Computed values

Hf₂TiNi₄Ge₄ in Immm, V_Hf⁰ defect, relative to the pure elements, supercell of 33 atoms / r2SCAN+rVV10 / defect formation energy: 3.9 eV
Cs2GeBrCl4I in I4mm / r2SCAN / electron effective mass m*: 0.51 m₀
WMo₂AlN₄ in P3m1 / r2SCAN / cell length a: 2.971 Å / length of lattice vector c: 11.94 Å / calculated density: 8.346 g/cc / mean NN distance: 1.925 Å / min. internuclear distance: 1.828 Å
Ag3PSe4 in P-43n, Sn substituting for P, 1 in 4 / r2SCAN / cell length a: 7.299 Å / mean dopant–neighbour distance over the 4 closest atoms: 2.508 Å / lattice volume change on a per-atom basis: 1.672 %
Fe₂Co₃ in I4/mmm, Ir_Co defect (8-fold site), substituted fraction x = 1/15 / HSE06 / electronic density of states near the Fermi level (within about 0.4 eV): 0.232 states/eV per atom / spin polarisation of the electronic states near the Fermi level: -4.15 % / total spin moment m_s of the cell: 57.87 μB / highest spin moment of any atom: 3.264 μB
bismuth orthoborate(100) surface in P2₁/c, 12.4 Å thick film / HSE06 / surface formation energy: 0.2 J m-2
BaLaAu4 in I-4m2, Zn substituting for Au (site 1 of 2), 1 in 20 / HSE06 / electronic density of states near the Fermi level (within about 0.4 eV): 0.441 states/eV per atom
ThCl4 in I41/a, (100) surface, 9.7 Å film / HSE06 / computed band gap: 5.6 eV
CdHgS₂(101̄0) surface in R3̄m, 4.7 Å thick film / PBEsol+D3(BJ) (remark: doubtful) / electron work function: 5.2 eV
Pt₂S₂SeTe in Cm, Bi_Pt defect (next to 1 S, 2 Se and 3 Te), substituted fraction x = 1/12 / HSE06 (remark: doubtful: it includes the strain energy of another functional's geometry) / ΔE_sub: 1.9 eV
LuBi₃O₆ in R3̄, Se_O defect (4-fold site), substituted fraction x = 1/24 / r2SCAN / mean dopant–neighbour distance over the 4 closest atoms: 2.872 Å / lattice volume change on a per-atom basis: 4.549 %
MoZn₃(111) surface in Pm3̄m, 4.4 Å thick film / MS1 (remark: doubtful) / electronic density of states near the Fermi level (within about 0.2 eV): 0.808 states/eV per atom
ScHfN₂ in P6₃/mmc, Sc_Hf⁰ defect, relative to the pure elements, supercell of 32 atoms / r2SCAN (remark: doubtful) / defect formation energy: -0.4 eV
RbNaS in P4/nmm, Ag substituting for Na, 1 in 8 / PBEsol / computed width of the largest electronic gap close to E_F: 1.974 eV / computed occupied-unoccupied gap: 1.974 eV
Ta₂MnFe in P4/mmm / r2SCAN / cell length a: 3.056 Å / length of lattice vector c: 6.083 Å / calculated density: 13.81 g/cc / mean NN distance: 2.640 Å / min. internuclear distance: 2.638 Å
MgNi in P63/mmc, (10-10) surface, 8.6 Å film / HSE06 / electron work function: 3.9 eV